[PBE] spinel ZnIn2O4 [Fd-3m]: arithmetic mean of the Voigt and Reuss shear moduli = 57.75 GPa, Young's modulus E in the Hill approximation = 151.6 GPa, second-order elastic constant C11 = 194.6 GPa, second-order elastic constant C12 = 104.8 GPa, second-order elastic constant C44 = 68.36 GPa
[revPBE] BiGa2Br [P-6m2, hexagonal] (remark: doubtful: it includes the strain energy of another functional's geometry): ΔH_f = -0.14 eV/atom